Within r²SCAN+rVV10, the band of the antisymmetric N-C stretch of CH3 bonded to N (2 modes per cell) at the reacting site after the step Si-H* + HfCp(NMe2)3 → Si-Hf(C5H5)(NMe2)2* + HNMe2 on Si(100)-(2×1), with one H on each dimer atom (1.2 nm² cell) (remark: not checked against measurements; the product may have lower forms) is found to have an infrared intensity (per cell, field normal to the surface) of 15 km/mol.

Within rev-vdW-DF2, the band of the antisymmetric C-H stretch of CH2 bonded to C and N (mixed with the antisymmetric C-H stretch of CH3 bonded to N; one mode per cell) at the reacting site after the step (O)2Hf(NEtMe)2* + H2O → (O)2Hf(NEtMe)(OH)* + HNEtMe (earlier: Hf(NEtMe)4 binds at O-H and loses NEtMe as HNEtMe, then the grafted group loses NEtMe as HNEtMe to another O-H) on a-SiO₂ with 4.1 surface OH sites per nm² (in-plane cell area of 1.5 nm²) (remark: not checked against measurements; one small patch, and a learned potential made the glass; the product may have lower forms) is found to have an infrared intensity (per cell, field normal to the surface) of 1.5 km/mol.

Within GGA-PBEsol, the band of the bend of GeH bonded to two Ge and Si (mixed with the bend of GeH bonded to Ge and two Si; 2 modes per cell) on (2×1)-reconstructed Si₀.₅Ge₀.₅(100) surface with each dimer atom capped by a single H (in-plane cell area of 1.2 nm²) (remark: not checked against measurements; one random arrangement of the alloy) is found to have an infrared intensity (per cell, field normal to the surface) of 0.4 km/mol.

Within GGA-PBEsol, the band of the bend of OH bonded to two Hf (the lower in wavenumber of 2 such; one mode per cell) at the reacting site before the step O-H* + InMe3 → O-InMe2* + CH4 on hydroxylated monoclinic HfO₂(1̄11) with terminal and bridging OH densities of 2.3 and 2.3 nm⁻² respectively (in-plane cell area of 1.3 nm²) (remark: not checked against measurements; rough, from few k-points) is found to have an infrared intensity (per cell, summed over both in-plane directions) of 150 km/mol.

The band of the N-H stretch of NH bonded to Hf and N (one mode per cell) at the reacting site after the step N-HfCl3* + N2H4 → N-HfCl2(NHNH2)* + HCl (earlier: HfCl4 binds at N-H and loses Cl as HCl) on β-Si₃N₄(0001) with surface densities of 6.0 nm⁻² for NH₂ and 6.0 nm⁻² for NH (in-plane cell area of 1.5 nm²) was studied in r²SCAN+rVV10 (remark: not checked against measurements; the product may have lower forms), where its infrared intensity (per cell, field normal to the surface) equals 0.0 km/mol.

Within GGA-PBEsol, the band of the C-H stretch of CH3 bonded to three Mo (one mode per cell) at the reacting site after the step AlMe2(OiPr) → AlMe(OiPr)* + Me* on bare molybdenum (110) substrate (in-plane cell area of 1.1 nm²) (remark: not checked against measurements; the product may have lower forms) is found to have an infrared intensity (per cell, field normal to the surface) of 0.2 km/mol.

Within r²SCAN+rVV10, the band of the antisymmetric N-H stretch of weakly hydrogen-bonded NH2 bonded to Ga (one mode per cell) at the reacting site after the step N-H* + HfCl4 → N-HfCl3* + HCl on GaN(101̄0) surface with each top-layer Ga capped by one NH₂ and each top-layer N by one H (in-plane cell area of 1.0 nm²) (remark: not checked against measurements; the product may have lower forms) is found to have an infrared intensity (per cell, field normal to the surface) of 0.0 km/mol.

The band of the scissor of CH2 bonded to C and three Ru (one mode per cell) at the reacting site before the step Et* → CH2=CH2* + H* (earlier: Et is adsorbed alone) on bare ruthenium (0001) substrate (in-plane cell area of 1.0 nm²) was studied in r²SCAN+rVV10 (remark: not checked against measurements), where its infrared intensity (per cell, field normal to the surface) equals 0.0 km/mol.

The band of the antisymmetric C-H stretch of CH2 bonded to C and Ru (2 modes per cell) at the reacting site after the step Ru(dmbd)(CO)3 → Ru(dmbd)(CO)2* + CO (dmbd = 2,3-dimethylbutadiene) on hydroxylated α-Al2O3(0001), with 15.3 bridging OH per nm² (1.4 nm² cell) was studied in GGA-PBEsol (remark: not checked against measurements; the product may have lower forms), where its infrared intensity (per cell, field normal to the surface) equals 0.1 km/mol.